Crystal	Symmetry	Case	Functional	Remark	Result
sapphire (aluminium oxide)	-	V(O)-La(Al) complex, ground-state configuration in each charge state	r²SCAN	the supercell may bias an open shell's anisotropy; not checked against measurements	strain derivative of the defect formation energy, dE_f/dε, for biaxial tension in the (001) plane, q = +1, EF at the VBM -367 meV/%; rate of change of the formation energy with uniaxial-stress tensile strain along [100], q = +1, Fermi energy at the valence band edge, lowest value over orientations -157 meV/%; maximum strain derivative of the defect formation energy over orientations, uniaxial tension along [100], charge state +1, Fermi level at the VBM -90 meV/%
rhombohedral lanthanum aluminum oxide	R-3c, no. 167	Sr(La), ground-state configuration in each charge state	DD-r²SCAN	rough, as the host's stress is far from linear; the supercell may bias an open shell's anisotropy; not checked against measurements	formation energy sensitivity to equibiaxial tensile strain in the (001) plane for the defect with charge 0, ∂E_form/∂ε -8 meV/%; strain sensitivity of the defect formation energy under [100] uniaxial tensile stress, signed minimum over orientations (q = 0) -49 meV/%; highest slope of formation energy vs. tensile strain among defect orientations, uniaxial stress along [100], charge 0 30 meV/%
beta-gallia	C2/m, no. 12	Fe(Ga)-F(O) complex, ground-state configuration in each charge state	DD-r²SCAN	the supercell may bias an open shell's anisotropy; not checked against measurements	strain derivative of the defect formation energy, dE_f/dε, for biaxial tension in the (001) plane, q = +1, EF at the VBM -41 meV/%; rate of change of formation energy with axial tensile strain, stress applied along [100] only, charge +1, electron chemical potential at the valence band maximum 5 meV/%
tetragonal rutile stannic oxide	-	Sb(Sn)-Ga(Sn) complex, ground-state configuration in each charge state	DD-r²SCAN	the supercell may bias an open shell's anisotropy; not checked against measurements	strain derivative of the defect formation energy, dE_f/dε, for biaxial tension in the (001) plane, q = +1, EF at the VBM 84 meV/%; rate of change of formation energy with axial tensile strain, stress applied along [100] only, charge +1, electron chemical potential at the valence band maximum 17 meV/%